Calculated properties

TlAlS₂O₈ in P3̄m1 / r²SCAN / electrons per atom (filled shells, S 3p): 1.2 / band centre from the valence band top (filled shells, S 3p): -6.49 eV / electrons per atom (filled shells, O 2p): 4.9 / band centre from the valence band top (filled shells, O 2p): -3.11 eV